* the second intermediate in the aqueous cleavage of the Ti-N bond of Ti(OH)3-NHTi(OH)3 (a cluster model of the oxidised surface of a nitride of Ti) by Cl⁻, 3 further explicit waters, etchant at 1 mol/L, a path on which the metal first binds the new group; at this point: with the bond whole and a new group other than water on the metal: B3LYP-D4/C-PCM Ti-N distance (bond to the leaving group) 2.136 Å, Ti-Cl distance (new bond) 2.398 Å, angle between the new bond and the bond to the leaving group 142 degrees
* InGaZnO4 (amorphous), Ga atom (bonded to 4 O; 3.58 Å from the defect) at an O vacancy (charge 0; the missing O was bonded to 1 Ga and 3 Zn; nearest metals Zn at 1.7 Å, Zn at 1.8 Å, Ga at 1.8 Å, Zn at 2.6 Å and In at 3.4 Å): r²SCAN (remark: such values missed their lab check; a learned potential made the glass) quadrupole coupling C_Q of ⁷¹Ga 17.4 MHz, field-gradient asymmetry η 0.62